First-principles data

the gas-phase dissociative ionization e⁻ + pyrazole → C3H3N2 (SMILES C1=C[N]N=C1) + H⁺ + 2 e⁻
functional: CCSD(T)//ωB97X-D3(BJ)
thermochemical reaction threshold ΔE(0 K): 18.22 eV